Simulation summary

1. gas-phase dissociative ionization e⁻ + GaMeF2 → GaF2 + CH3⁺ + 2 e⁻: r2SCAN-D4//ωB97X-D3(BJ) (remark: not checked against measurements) thermochemical threshold energy at 0 K 13.22 eV
2. InP (space group F-43m) doped with 7.3×10²⁰ cm⁻³ Be occupying 3.7% of the In sublattice, periodic array of neutral dopants, at the undoped r2SCAN+rVV10 lattice, no spin-orbit coupling: HSE06 on r2SCAN geometries (remark: this method missed its lab check) theoretical change in the band gap (undoped host with as many holes in jellium) -0.012 eV, rise of the absorption edge (undoped host with as many holes in jellium) 0.377 eV, optical effective mass (undoped host with as many holes in jellium) 0.496 m_e, unscreened plasma energy (undoped host with as many holes in jellium) 1.42 eV